DFT results

TaWSe4 (#187)
functional: LDA (VWN)
density of states within about 0.2 eV of the Fermi level: 0.424 states/eV per atom

PtGe2Se3 (#71)
functional: DFT-LDA
density of states within about 0.2 eV of the Fermi level: 0.365 states/eV per atom

δ-tantalum nitride (#225)
functional: rSCAN
remark: doubtful
density of states within about 0.2 eV of the Fermi level: 0.370 states/eV per atom

MoSnS2Se2, 2D sheet
functional: r²SCAN+SOC
density of states within about 0.2 eV of the Fermi level: 0.474 states/eV per atom

B2 MgAu (#221)
functional: r2SCAN meta-GGA
density of states within about 0.2 eV of the Fermi level: 0.258 states/eV per atom
mean Fermi velocity: 13.66 10⁵ m/s
shear modulus (Hill average): 33.67 GPa
Young's modulus (Hill average): 90.13 GPa
elastic constant C11: 113.4 GPa
elastic constant C12: 82.80 GPa

Pb2TiCrO6 (P4/mmm)
functional: DFT-LDA
density of states within about 0.2 eV of the Fermi level: 0.323 states/eV per atom
spin polarisation near the Fermi level: 95.36 %
largest spin moment on one atom: 1.842 μB

Hf2ZrSe3Te3 (#8), +2% axial strain in the [010] direction
functional: PBE+D3(BJ)
density of states within about 0.2 eV of the Fermi level: 0.191 states/eV per atom
energy relative to the unstrained cell: 2.328 meV/atom
uniaxial stress, positive in tension: 1.430 GPa

PtPdSi2 (#31), +2.4% axial strain in the [100] direction
functional: r2SCAN meta-GGA
density of states within about 0.2 eV of the Fermi level: 0.209 states/eV per atom

fcc indium
functional: r2SCAN meta-GGA
density of states within about 0.2 eV of the Fermi level: 0.445 states/eV per atom
elastic constant C11: 42.32 GPa
elastic constant C12: 42.58 GPa
elastic constant C44: 7.45 GPa

Zn3TlPAs2 (P-6m2), -0.5% biaxial strain in the (0001) plane
functional: DFT (PBEsol)
density of states within about 0.2 eV of the Fermi level: 0.402 states/eV per atom
energy relative to the unstrained cell: 0.551 meV/atom

MnHfSi (#194)
functional: WC
remark: doubtful
density of states within about 0.2 eV of the Fermi level: 1.056 states/eV per atom

Sn5Te4 (#139)
functional: DFT (PBEsol)
density of states within about 0.2 eV of the Fermi level: 0.513 states/eV per atom

Pb2ZnS2Te (I4mm)
functional: DFT (PBE)
density of states within about 0.2 eV of the Fermi level: 0.201 states/eV per atom

B2 NiGa
functional: r2SCAN meta-GGA
density of states within about 0.2 eV of the Fermi level: 0.408 states/eV per atom
mean Fermi velocity: 7.323 10⁵ m/s
shear modulus (Hill average): 49.68 GPa
Young's modulus (Hill average): 136.2 GPa
elastic constant C11: 198.7 GPa
elastic constant C12: 163.6 GPa

vanadium pentoxide (V2O5) (#139)
functional: DFT (PBE)
density of states within about 0.2 eV of the Fermi level: 0.304 states/eV per atom

δ2-molybdenum mononitride, +1% (0001) biaxial strain
functional: SCAN
density of states within about 0.2 eV of the Fermi level: 0.465 states/eV per atom
mean Fermi velocity: 7.080 10⁵ m/s

Co3Pd2Ni2 (#160), (0001)-plane biaxial strain: +1.6%, cell clamped out of plane
functional: DFT (PBE)
density of states within about 0.2 eV of the Fermi level: 1.368 states/eV per atom
spin polarisation near the Fermi level: -73.90 %
largest spin moment on one atom: 1.883 μB
energy relative to the unstrained cell: 8.787 meV/atom
mean in-plane stress, positive in tension: 6.663 GPa

LiPbAlBi2 (#47), +1.2% (001) biaxial strain
functional: DFT-LDA
remark: doubtful: the k-mesh, or the interpolation on it, may be too coarse
density of states within about 0.2 eV of the Fermi level: 0.544 states/eV per atom

AlBNAs (#25), keeping the AlBNP lattice
functional: DFT (PBE)
density of states within about 0.2 eV of the Fermi level: 0.167 states/eV per atom
mean Fermi velocity: 8.636 10⁵ m/s

TaV3C4 (P-6m2)
functional: DFT (PBE)
remark: doubtful
density of states within about 0.2 eV of the Fermi level: 0.654 states/eV per atom

nickel oxide (NiO) (#225), +0.75% (001) biaxial strain
functional: rev-vdW-DF2
remark: not the ground state
density of states within about 0.2 eV of the Fermi level: 0.841 states/eV per atom
mean Fermi velocity: 3.382 10⁵ m/s
spin polarisation near the Fermi level: -16.04 %
largest spin moment on one atom: 1.124 μB
energy relative to the unstrained cell: 0.536 meV/atom
mean in-plane stress, positive in tension: 1.486 GPa
lab value: unstrained NiO (rock salt, Fm-3m): ordered moment = 2 μB (for Ni)

iron (Fe) (#225)
functional: AM05
remark: doubtful
density of states within about 0.2 eV of the Fermi level: 1.603 states/eV per atom
mean Fermi velocity: 3.771 10⁵ m/s

HfNb2CN2 (#156)
functional: DFT-LDA
density of states within about 0.2 eV of the Fermi level: 0.406 states/eV per atom

ordered W0.625Mo0.375 (#3), [001], [010] shear strain component = +3.38%
functional: DFT (PBE)
density of states within about 0.2 eV of the Fermi level: 0.512 states/eV per atom
energy relative to the unstrained cell: 7.708 meV/atom
shear stress: 4.469 GPa